First-principles data

RPBE//r2SCAN+rVV10 predicts that ZrN(100) + 2.4 F/nm² (adsorbed on the bare surface) (in-plane supercell area: 0.84 nm2) has a vacuum level relative to the Fermi level of 3.66 eV and a work function change upon surface modification of 1.53 eV.
rev-vdW-DF2 predicts that Si3H8 adsorbed on Si-terminated tetragonal MoSi2(112) precovered with 3.6 (Cp) per nm² (1.65 nm² cell) (remark: this method missed its lab check on clean surfaces; the search may have missed a lower arrangement of the layer) has an adsorption energy E_ads (negative = bound) of -0.41 eV.
PBEsol on HSE06 geometries gives the magnesium-copper pair (MgZn–CuZn) in ZnO (zinc(II) oxide) (charge +1, spin 1, about C1 symmetry, nucleus: O with 1 Cu at 1.89 Å, 1 Mg at 1.97 Å and 2 Zn at 2.03 to 2.04 Å, 1.89 Å from the atom with the most spin) (remark: the sign means little, as η is near 1) an electric quadrupole interaction constant eQV_zz/h of O-17 of 3.08 MHz.
PBEsol gives Cu(i) migration in α-quartz germania (P3_121) (path: the lowest for long-range travel along one line, charge +2) (remark: a rival form or path lies close; not checked against measurements) a pressure derivative of the migration barrier, dE_m/dP of 2.8 Å^3.
CCSD(T)//ωB97X-D3(BJ) predicts that the gas-phase dissociative ionization e⁻ + InMe3(NHMe2) → InMe2(NHMe2)⁺ + CH3 + 2 e⁻ (remark: not checked against measurements) has a 0 K thermochemical limit for the reaction of 7.81 eV.
r2SCAN on r2SCAN+rVV10 geometries predicts that a Si atom (in SiH2; bonded to 2 H, and to 2 O of the surface) of reacted SiH2Cl2 (split into SiH2 (on O) and 2 × Cl (with no bond to the surface)) on hydroxylated MgO(111), with 13.1 bridging OH per nm² (coverage 1.09 per nm²) (remark: other products may be lower) has a ground-state q_Bader(Si) of 2.89 e, a QTAIM charge of Si in the presence of the core hole, including the hole's charge of 2.45 e and an extra electrons in the adsorbate's Bader volumes with the core hole relative to the ground state (overestimate of charge transfer) of 0.38.
optB88-vdW//rev-vdW-DF2 gives the reaction MoO2F2* → MoOF2* + O* on Mo(110) precovered with 10.7 Si per nm² (1.12 nm² cell) (remark: the same calculation in rev-vdW-DF2 missed its lab check on clean surfaces' barriers; the barrier may be too high, as the path starts above the reactants' lowest state) a transition-state energy referenced to the vapour-phase reactant of -1.14 eV.
r2SCAN+rVV10 gives a Cl atom (bonded to 2 F, and to O of the surface) of intact adsorbed ClF3 on amorphous HfO2 with 6.7 F per nm² (coverage 0.84 per nm²) (remark: one small patch, and a learned potential made the glass; the surface is metastable, as it has a lower form; partly dissociated, with a bond stretched by over 18%; at best metastable, as a reacted form is lower) a shortest Cl–F bond length of 1.65 angstrom, a maximum bond distance r_max(Cl–F) of 1.70 angstrom, a d(Cl–O_surf) of 2.05 angstrom and a height above the topmost non-hydrogen atom of the adsorbate-free surface of -0.7 angstrom.
PBEsol gives In randomly substituted for Cu in Cu (copper) (Fm-3m) (concentration of 5.8 per 100 host sites) a minimum In–In nearest-neighbor distance of 2.82 angstrom, a minimum interatomic distance r_min for In-Cu pairs of 2.52 angstrom and a minimum Cu–Cu nearest-neighbor distance of 2.41 angstrom.
PBEsol on r2SCAN geometries gives Sb on Nb's site in NbN (P-6m2) (remark: not checked against measurements) a defect formation energy of dissolved Sb, chemical potentials fixed by bulk Sb and bulk Nb of 5.35 eV.
LAK on r2SCAN geometries predicts that an H atom (of a hydroxyl; nearest O at 0.965 and 2.26 Å; its O has Ga at 1.95 Å (which has 5 O), Ga at 2.18 Å (5 O)) at interstitial H (charge -1; as a hydroxyl; nearest metals Ga at 2.6 Å, Ga at 2.7 Å, Ga at 2.8 Å, Ga at 2.9 Å and Ga at 3.0 Å) in amorphous In-Ga oxide (In:Ga = 1:5) (remark: such values missed their lab check, which had only other elements; a learned potential made the glass; metals trap two of the electrons, and in HSE06 such forms are almost never as stable as charge +1; includes a lasting rearrangement of the glass) has a C_Q(²H) of 0.296 MHz and an asymmetry parameter of the nuclear quadrupole interaction of 0.04.
r2SCAN with semicore states gives an O atom (bonded to 1 In and 3 Ga at 1.91 to 2.32 Å) in amorphous indium-gallium oxide (1:2 In:Ga) (quenched sample no. 7, free of defects) (remark: such values missed their lab check; a learned potential made the glass) an oxygen-17 quadrupolar coupling C_Q of 2.99 MHz.
DD-PBE0 on HSE06 geometries predicts that the vacancy-hafnium pair (VN–HfAl) in AlN (aluminum nitride) (charge 0, spin 1, about Cs symmetry, nucleus: Al with 4 N at 1.89 to 1.93 Å, 4.82 Å from the atom with the most spin) (remark: the isotropic part lacks core polarization) has a ²⁷Al isotropic hyperfine coupling constant of 6.21 MHz and a ²⁷Al anisotropic hyperfine constant b (A∥ = a + 2b) of 0.61 MHz.
r2SCAN+rVV10 predicts that a shorted capacitor of wurtzite Al0.67Sc0.33N (0001) on Pt(111) and under Ti(0001) (8 cation planes thick, ordered alloy with zigzag chains of the rarer cation, fcc Pt and hcp Ti strained to fit the film, single domain, polarized toward the top interface, at the interface that the polarization points away from) (remark: not checked against measurements; an electrode reconstructed; an interface reacted) has a d(outermost film cations–first electrode plane) of 2.56 angstrom, a Δz_buckling (first electrode layer) of 0.41 angstrom, a σ_Bader (electrode half next to the interface) of 0.47 e/nm², a ⟨q_Bader⟩ of the film's outermost N atoms of -1.84 e and a maximum height of the film's N atoms above its outermost cation plane of 0.48 angstrom.
PBEsol on r2SCAN geometries predicts that interstitial Li in amorphous Ru50Ti50 (atom relaxed after insertion at the largest voids, unweighted mean over sites) (remark: the same calculation in r2SCAN missed its lab check; a learned potential made the glass; some hops don't start from their lowest state; single hops understate the barrier to diffusion) has a minimum single-hop barrier of 0.79 eV.
ωB97X-D3(BJ) gives vapor-phase SiF2 insertion into a bond of Pt(CH3)2(CO)2 producing Pt(SiF2CH3)(CH3)(CO)2 a Pt Hirshfeld charge (product) of 0.18 e and a Si Hirshfeld charge (product) of 0.34 e.
HSE06 gives the oxygen-silicon pair (O(i)–Si(C)) in 4H-silicon carbide (P6_3mc) (4H polytype, charge -1, spin 1/2, on the hexagonal site of C, about Cs symmetry, nucleus: Si with 4 C at 1.88 to 1.89 Å, 4.89 Å from the atom with the most spin) (remark: this charge is never the stable one) a Voronoi spin population of the atom of 0.017 electrons, a spin-up minus spin-down s occupation in the atom's PAW sphere of 0.003 electrons, a l = 1 component of the spin population in the atom's PAW sphere of 0.005 electrons and an atomic d spin population ρd (PAW sphere) of 0.003 electrons.
HSE06 on r2SCAN geometries predicts that an O atom (bonded to 2 Ga and 1 Zn; 2.54 Å from the defect) at interstitial H (charge -1; as H on metal; nearest metals Ga at 1.5 Å, Zn at 2.4 Å, Ga at 2.5 Å, Ga at 2.9 Å and Ga at 3.3 Å) in amorphous gallium-zinc oxide (2:1 Ga:Zn) (remark: such values missed their lab check; a learned potential made the glass; usually not the lowest form at this charge) has an oxygen-17 quadrupolar coupling C_Q of 3.53 MHz.
HISS gives C substituting for O, with H added, near the a-Al2O3/a-InGaZn4O7 interface (distance from interface 1 into the amorphous InGaZn4O7: 6.6 Å) (remark: one site in one model; includes a wider rearrangement of the stack; an unsure charge correction; not checked against measurements) a binding energy Eb referenced to an isolated H atom, positive for a bound state, with the defect charge unchanged at +4 of 1.77 eV.
r2SCAN-D4/SMD//B3LYP-D4 with no outer waters gives the stepwise complex formation reaction [GaI(H2O)5]²⁺ + I⁻ ⇌ [GaI2(H2O)4]⁺ + H2O in aqueous medium (remark: the same calculation in ωB97M-V/SMD missed its lab check; the method's mean absolute error on like measurements is 10.1 log units) a lg K for complex formation at 25 °C of 1.9.
LAK ΔSCF on r2SCAN geometries predicts that the metal atom (of those within 4 Å) whose 1s level changes most at interstitial H (charge +1) in low-density amorphous InGaZnO4 (5.53 g/cm³) (remark: not checked against measurements; a learned potential made the glass; without the cell's charged background, about 0.2 eV higher per unit of positive charge; some sites aren't minima in HSE06; some sites include a lasting rearrangement of the glass) has an average Zn 2p binding energy shift for 13 sites occupied by Zn, with respect to the Zn average in the defect-free film of 0.33 eV, a lowest Zn 2p binding energy shift among 13 Zn sites with respect to the Zn average in the defect-free film of -0.29 eV and a Zn 2p binding energy minus its mean over Zn atoms in the defect-free film, highest of 13 sites where the atom in question is Zn of 0.67 eV.
rev-vdW-DF2 predicts that the reaction Ru(EtCp)(dmpd)* → Ru(dmpd)* + (EtCp)* on Ru(10-15) precovered with 1.2 dmpd per nm² (1.69 nm² cell, dmpd: 2,4-dimethylpentadienyl) (remark: the barrier may be far too high, as the path may not begin at the reactant's lowest pose) has a transition-state Ru–C bond length for the bond being broken of 2.74 angstrom, an imaginary frequency of the transition state (magnitude, rigid slab) of 121 cm-1, a Bader charge on the adsorbate in the transition state (net) of -0.79 e and a ZPE correction to the forward barrier of -0.03 eV.
r2SCAN predicts that TiAl (titanium aluminide) (P4/mmm) (L1₀, (001)[110] shear, other stresses relaxed) (remark: run without spin, though a magnetic state lies lower at the highest stress) has a length of the most stretched Ti–Al bond at 0% shear strain of 2.842 angstrom, a length of the most stretched Ti–Al bond at 1.4% shear strain of 2.856 angstrom, a length of the most stretched Ti–Al bond at 3.5% shear strain of 2.880 angstrom, a length of the most stretched Ti–Al bond at 7% shear strain of 2.924 angstrom, a length of the most stretched Ti–Al bond at 10.5% shear strain of 2.972 angstrom and a length of the most stretched Ti–Al bond at 14% shear strain of 3.024 angstrom.
HSE06 predicts that Cl on O's site in amorphous In-Zn oxide (In:Zn = 2:1) (at an O site originally bonded to In at 2.05 Å, In at 2.10 Å, In at 2.20 Å, In at 2.34 Å, Fermi level at the conduction band minimum, against ½Cl2 and ½O2) (remark: a learned potential made the glass; not checked against measurements; one site in one model) has a formation energy of the defect in the +1 charge state of 0.89 eV.